DFT results

Q: What does CAM-B3LYP give for rhombohedral YBiC3N6 (No. 161)?
A: The calculated Eg is 6.65 eV.

Task: estimate the r2SCAN result for orthorhombic SrEu3Mg4Bi8 (No. 38).
Answer: calculated Eg 0.00 eV

Q: What does PBEsol give for the (11-20) surface of BaIr (R-3m) (4.4 Å film)?
A: The calculated Eg is 0.00 eV.

Task: estimate the GAM result for monoclinic Nb2RuTe4(110) (No. 12) (10.6 Å film).
Answer: calculated Eg 0.00 eV

Q: What does HSE06 give for cubic Cs3TeO4F (No. 215)?
A: The calculated Eg is 5.11 eV.

Q: What does HSE06+D3 give for a freestanding sheet of monoclinic Hf3Zr2Se10 (No. 12) (2 layers)?
A: The calculated Eg is 1.15 eV.

Task: estimate the HSE06 result for Sc2O3 (R-3c).
Answer: calculated Eg 6.02 eV
Experimentally, Sc2O3 (bixbyite, Ia-3) has a band gap of 6.3 eV.

Task: estimate the PBEsol+DMFT result for tetragonal MgSc3Ru2 (No. 123).
Answer: calculated Eg 0.00 eV

Task: estimate the HSE06 result for KRb2TiCl6 (R-3).
Answer: calculated Eg 2.80 eV

Q: What does HSEsol+SOC give for tetragonal MgHfZn(100) (No. 129) (8.0 Å film)?
A: The calculated Eg is 0.00 eV.

Q: What does r2SCAN+SOC give for hexagonal LaRuIn (No. 189)?
A: The calculated Eg is 0.00 eV.

Q: What does HISS give for a (11-20)-oriented surface of rhombohedral potassium hexafluoroarsenate(V) (No. 166) (3.7 Å film)?
A: The calculated Eg is 9.80 eV.

Task: estimate the HSE06 result for monoclinic Pd4CuSn(100) (No. 12) (9.0 Å film).
Answer: calculated Eg 0.00 eV

Q: What does r2SCAN give for a thin film exposing the (001) face of BaNiGe (about 8 Å thick (on the ordered crystal's own axes), with Sn for the outermost Ge)?
A: The calculated Eg is 0.00 eV.

Task: estimate the HSE06 result for monoclinic Be2HgZnS4(010) (No. 8) (3.7 Å film).
Answer: calculated Eg 4.03 eV

Task: estimate the N12 result for tetragonal Y2RhAl4Ge2(100) (No. 139) (8.3 Å film).
Answer: calculated Eg 0.00 eV

Task: estimate the HSE06 result for monoclinic RbAuSeS2(100) (No. 15) (9.1 Å film) (remark: doubtful: the cells may differ in a second way, such as a distortion that only some of them made, so their differences needn't come from the stated change).
Answer: calculated Eg 2.54 eV

Task: estimate the HSE03 result for tetragonal TiTaNbRu3 (No. 99).
Answer: calculated Eg 0.00 eV

Q: What does HSE06 give for tetragonal La3W2N6 (No. 139)?
A: The calculated Eg is 0.00 eV.

Q: What does HSE06 give for tetragonal Hf4ZrC5 (No. 139)?
A: The calculated Eg is 0.00 eV.

Task: estimate the HSE06 result for monoclinic Cu2InAlS2Se2 (No. 5).
Answer: calculated Eg 1.83 eV

Task: estimate the PBEsol result for orthorhombic Cs3KRb2S6 (No. 44).
Answer: calculated Eg 1.72 eV

Task: estimate the GW (G₀W₀@PBEsol) result for monoclinic Ge3Si3N8 (No. 9).
Answer: calculated Eg 4.97 eV

Q: What does HISS give for trigonal MgPb2S3(10-10) (No. 164) (13.8 Å film)?
A: The calculated Eg is 1.75 eV.